Simulation summary

Task: estimate the RPBE ΔSCF on r²SCAN+rVV10 geometries result for an N atom (in C4H10NSi; bonded to 2 C and Si, and to Ru of the surface) of reacted SiH3(NEt2) (split into C4H10NSi (on Ru) and 3 × H (on Ru)) on bare Ru(0001) (coverage 0.99 per nm²) (remark: not checked against measurements; other products may be lower).
Answer: core-level N 1s binding-energy shift (relative to N bonded to 2 C and Si in gaseous SiH3(NEt2), after adding the adsorbate-free surface's work function) -0.49 eV

Task: estimate the PBEsol ΔSCF on r²SCAN+rVV10 geometries result for an N atom (in C11H25HfN3; bonded to H, 2 C and Hf; donating an H bond to O; N-C 1.47 to 1.48 Å, N-Hf 2.31 Å) of reacted HfCp(NMe2)3 (turned into C11H25HfN3 (with H2 from the slab, on O)) on α-quartz SiO2(0001) with 9.7 geminal silanols per nm² (coverage 0.70 per nm²) (remark: not checked against measurements; other products may be lower).
Answer: core-level N 1s binding-energy shift (relative to N bonded to 2 C and Hf in gaseous HfCp(NMe2)3) 2.49 eV

Task: estimate the PBEsol ΔSCF on r²SCAN geometries result for Si_N–V_N in beta-Si₃N₄ (charge 0, on the N site with 3 Si at 1.73 Å and the N site with 3 Si at 1.73 to 1.74 Å, atom: N with 3 Si at 1.72 to 1.73 Å, 4.9 Å from the defect) (remark: such values missed their lab check).
Answer: core-level N 1s binding-energy shift (relative to the same site in the perfect crystal) -0.12 eV and core-level N 1s binding-energy shift (relative to the mean over N's sites in the perfect crystal) -0.03 eV

Task: estimate the PBEsol ΔSCF on r²SCAN+rVV10 geometries result for an N atom (in C10H24MoN3; bonded to 2 C and Mo, and to Hf of the surface) of the adsorbed product of the step O-H* + Mo(NtBu)2(NMe2)2 → O-Mo(NtBu)2(NMe2)* + HNMe2 on hydroxyl-covered monoclinic HfO₂(-111) with OH densities of 2.3 nm⁻² (terminal) and 2.3 nm⁻² (bridging) (coverage 0.76 × 10¹⁴ cm⁻²) (remark: not checked against measurements; the product may have lower forms).
Answer: core-level N 1s binding-energy shift (relative to N bonded to 2 C and Mo in gaseous Mo(NtBu)2(NMe2)2) 0.21 eV

Q: What does r²SCAN ΔSCF give for F_N in alpha-GaN (charge 0, atom: N with 4 Ga at 1.91 to 1.97 Å, 3.4 Å from the defect) (remark: such values missed their lab check)?
A: The core-level N 1s binding-energy shift (relative to the perfect crystal) is 0.25 eV, the initial-state part of the N 1s shift (relative to the perfect crystal) is 0.32 eV and the final-state (screening) part of the N 1s shift (relative to the perfect crystal) is -0.07 eV.

Task: estimate the r²SCAN ΔSCF on r²SCAN+rVV10 geometries result for an N atom (in C4H13N2Si; bonded to 2 C and Si) of reacted SiH(NMe2)3 (split into C4H13N2Si (on Si) and C2H6N (on Si)) on adsorbate-free Si(100) with buckled Si-Si dimers in a p(2×2) arrangement (coverage 0.85 × 10¹⁴ cm⁻²) (remark: not checked against measurements; other products may be lower).
Answer: core-level N 1s binding-energy shift (relative to N bonded to 2 C and Si in gaseous SiH(NMe2)3) 0.49 eV, initial-state part of the N 1s shift (relative to N bonded to 2 C and Si in gaseous SiH(NMe2)3) 2.09 eV and final-state (screening) part of the N 1s shift (relative to N bonded to 2 C and Si in gaseous SiH(NMe2)3) -1.60 eV

Q: What does PBEsol ΔSCF on r²SCAN+rVV10 geometries give for an N atom (bonded to 3 H, and to Mo of the surface) of intact adsorbed NH3 on 0.5 ML O(3-fold hollow)/Mo(110)-(2×1) (coverage 0.89 × 10¹⁴ cm⁻²) (remark: not checked against measurements)?
A: The core-level N 1s binding-energy shift (relative to N bonded to 3 H in gaseous NH3, after adding the adsorbate-free surface's work function) is -0.15 eV.

Q: What does PBEsol ΔSCF on r²SCAN+rVV10 geometries give for an N atom (bonded to 2 C and Zr) of intact adsorbed Zr(NMe2)4 on hydroxylated α-Al2O3(0001), with 15.3 bridging OH per nm² (coverage 0.73 per nm²) (remark: not checked against measurements)?
A: The core-level N 1s binding-energy shift (relative to N bonded to 2 C and Zr in gaseous Zr(NMe2)4) is -1.32 eV.